Computed values

formula, symmetry, case, method, remark, result
Mo2Pd9Zn, P4/mmm, -, r²SCAN + spin-orbit coupling, -, magnetocrystalline anisotropy K -0.10 MJ/m³; magnetic anisotropy ΔE -0.057 meV per magnetic atom
YbMgNi4, F-43m, -, DFT (r2SCAN), -, D(EF) 1.29 per eV per atom; Sommerfeld parameter γ from the bare DOS at EF 18.24 mJ/(mol K²)
GaAlSb2, P-4m2, "Sb on Ga's site, in the growth that favours it most", r²SCAN+rVV10 with HSE06 band edges, -, defect formation energy at mid-gap 1.32 eV
Mg3Au, P-3c1, -, DFT (r2SCAN), -, width of the hyperbolic region 0.00 eV
"cobalt-iron-zirconium-boron amorphous alloy (39 at.% Co, 21 at.% Fe, 17 at.% Zr and 23 at.% B)", -, -, DFT (r2SCAN), a learned potential made the glass; the density missed its lab check, mean coordination by solid-angle shells 11.720; mean bond length by solid-angle shells 2.532 Å
Tl2HfSe3, P21/m, native thallium interstitial (Tl(i)), DD-RSH-CAM, further charges may be stable, E(1+/1-) - E_VBM 0.87 eV; E_CBM - E(1+/1-) 0.22 eV
tetragonal NbAs(001) deposited on tetragonal Ti4O5(001), -, -, r²SCAN+rVV10, the work of separation and contact potential missed their lab checks, ideal work of separation 1.48 J/m^2
Zn3BeSe4, P-43m, Be vacancy, hybrid DFT (HSE06), further charges may be stable, E(2+/0) - E_VBM 0.42 eV; E_CBM - E(2+/0) 2.56 eV; E(0/1-) - E_VBM 0.47 eV; E_CBM - E(0/1-) 2.52 eV